According to B3LYP-D4/C-PCM, the 2nd Si-N scission intermediate (Si nitride model cluster: Si(OH)3-NH2, etching species: OH⁻, solvent: water) (1 further explicit water, etchant at 1 mol/L, associative path; at this point: adduct) has a Si-N distance (bond to the leaving group) of 2.024 Å.
At the B3LYP-D4/C-PCM level, the third intermediate in the aqueous cleavage of the Si-N bond of Si(NH2)2(OH)-NHSiH3 (a cluster model of silicon nitride) by water (helped by H2PO4⁻) (3 further explicit waters, etchant at 1 mol/L, associative path; at this point: adduct) shows a Si-N distance (bond to the leaving group) of 1.773 Å.
At the B3LYP-D4/C-PCM level, the first transition state in the aqueous cleavage of the Si-N bond of SiH2(NH2)-NHSiH3 (a cluster model of hydrogen-rich nitride or polysilazane) by H3PO4 (3 further explicit waters, etchant at 1 mol/L, associative path; at this point: Si-O forms) shows a Si-N distance (bond to the leaving group) of 1.708 Å, a magnitude of the imaginary frequency of 87 cm-1, a Si-O distance (forming bond) of 2.274 Å and an angle between the forming bond and the bond to the leaving group of 84 degrees.
At the B3LYP-D4/C-PCM level, the first TS along the Si-N cleavage path for attack of H3PO4 on the silicon nitride model cluster Si(NH2)(OH)2-NH2 (solvent: water) (3 further explicit waters, etchant at 1 mol/L, associative path; at this point: Si-O forms) shows a Si-N distance (bond to the leaving group) of 1.854 Å, a magnitude of the imaginary frequency of 89 cm-1, a Si-O distance (forming bond) of 2.698 Å and an angle between the forming bond and the bond to the leaving group of 169 degrees.
At the ωB97X-D3(BJ) level, the activated complex in the gas-phase reaction between NH3 and cyclic CH2SiH2CH2SiH2 yielding CH3SiH2CH2SiH2NH2 (singlet path; second reactant: a molecular model of a carbosilane ring of two Si; surface modeled: a low-k organosilicate) shows a Si-N distance (forming bond) of 1.90 Å and a Si-N Mayer bond order (forming bond) of 0.70.
At the B3LYP-D4/C-PCM level, TS1 (Si(OH)3-NHCH3 + H3PO4, Si–N cleavage, SiCN cluster model, aq.) (3 further explicit waters, etchant at 1 mol/L, associative path; at this point: Si-O forms) shows a Si-N distance (bond to the leaving group) of 1.841 Å, a magnitude of the imaginary frequency of 54 cm-1, a Si-O distance (forming bond) of 2.824 Å and an angle between the forming bond and the bond to the leaving group of 168 degrees.
At the B3LYP-D4/C-PCM level, the first transition state in the aqueous cleavage of the Si-N bond of Si(NHSiH3)2F-NHSiH3 (a cluster model of silicon nitride) by water (helped by H2PO4⁻) (3 further explicit waters, etchant at 1 mol/L, associative path; at this point: Si-O forms) shows a Si-N distance (bond to the leaving group) of 1.703 Å, a magnitude of the imaginary frequency of 33 cm-1, a Si-O distance (forming bond) of 2.875 Å and an angle between the forming bond and the bond to the leaving group of 76 degrees.
At the B3LYP-D4/C-PCM level, the second transition state (TS2) for breaking the Si-N bond of the Si3N4 model cluster Si(NHSiH3)2F-NHSiH3 with H3PO4 in water (3 further explicit waters, etchant at 1 mol/L, associative path; at this point: H transfer) shows a Si-N distance (bond to the leaving group) of 1.751 Å and a magnitude of the imaginary frequency of 569 cm-1.
According to B3LYP-D4/C-PCM, the third intermediate in the aqueous cleavage of the Si-N bond of Si(NH2)(OH)2-NHSiH3 (a cluster model of silicon nitride) by HF2⁻ (3 further explicit waters, etchant at 1 mol/L, associative path; at this point: adduct) has a Si-N distance (bond to the leaving group) of 2.011 Å, a Si-F distance (new bond) of 1.656 Å and an angle between the new bond and the bond to the leaving group of 86 degrees.
At the B3LYP-D4/C-PCM level, the second transition state in the aqueous cleavage of the Si-N bond of SiH2(NH2)-NHSiH3 (a cluster model of hydrogen-rich nitride or polysilazane) by F⁻ (3 further explicit waters, etchant at 1 mol/L, associative path; at this point: H transfer) shows a Si-N distance (bond to the leaving group) of 1.763 Å and a magnitude of the imaginary frequency of 805 cm-1.
At the B3LYP-D4/C-PCM level, the second intermediate in the aqueous cleavage of the Si-N bond of Si(NH2)2F-NHSiH3 (a cluster model of silicon nitride) by water (helped by H2PO4⁻) (3 further explicit waters, etchant at 1 mol/L, associative path; at this point: adduct) shows a Si-N distance (bond to the leaving group) of 1.717 Å, a Si-O distance (new bond) of 1.850 Å and an angle between the new bond and the bond to the leaving group of 91 degrees.
At the B3LYP-D4/C-PCM level, the second transition state (TS2) for breaking the Si-N bond of the Si3N4 model cluster Si(OH)3-N(SiH3)2 with H3PO4 in water (3 further explicit waters, etchant at 1 mol/L, associative path; at this point: Si-N breaks) shows a Si-N distance (bond to the leaving group) of 2.338 Å and a magnitude of the imaginary frequency of 128 cm-1.
According to B3LYP-D4/C-PCM, the third intermediate in the aqueous cleavage of the Si-N bond of Si(NHSiH3)2F-NHSiH3 (a cluster model of silicon nitride) by HF with H3O⁺ (3 further explicit waters, etchant at 1 mol/L, its parts already together, associative path; at this point: adduct) has a Si-N distance (bond to the leaving group) of 1.703 Å.
According to B3LYP-D4/C-PCM, the first Si-N hydrolysis intermediate (silicon nitride cluster model Si(OH)3-NHSiH3, H3PO4-assisted, aqueous) (3 further explicit waters, etchant at 1 mol/L, associative path; at this point: adduct) has a Si-N distance (bond to the leaving group) of 1.956 Å.
At the B3LYP-D4/C-PCM level, the fourth transition state in the aqueous cleavage of the Si-N bond of SiF3-N(SiH3)2 (a cluster model of silicon nitride) by two HF (3 further explicit waters, etchant at 1 mol/L, its parts already together, associative path; at this point: Si-N breaks and 2 H transfers) shows a Si-N distance (bond to the leaving group) of 2.942 Å and a magnitude of the imaginary frequency of 54 cm-1.
According to B3LYP-D4/C-PCM, the second transition state in the aqueous cleavage of the Si-N bond of Si(NH2)F2-N(SiH3)2 (a cluster model of silicon nitride) by HF2⁻ (3 further explicit waters, etchant at 1 mol/L, associative path; at this point: 2 H transfers) has a Si-N distance (bond to the leaving group) of 1.739 Å and a magnitude of the imaginary frequency of 877 cm-1.